DFT results

Compound & Space group & Method & Result \\
\hline
InPb$_{2}$Na$_{2}$Br$_{7}$ & No. 44 & r²SCAN+rVV10 & mean Bader charge on sodium atoms 0.88 e; mean Bader charge on lead atoms 1.19 e; mean Bader charge on indium atoms 0.77 e; mean Bader charge on bromine atoms -0.70 e \\
BiRbP$_{4}$O$_{12}$ & No. 15 & r2SCAN meta-GGA & mean Bader charge on rubidium atoms 0.91 e; mean Bader charge on bismuth atoms 2.26 e; mean Bader charge on phosphorus atoms 3.87 e; mean Bader charge on oxygen atoms -1.56 e \\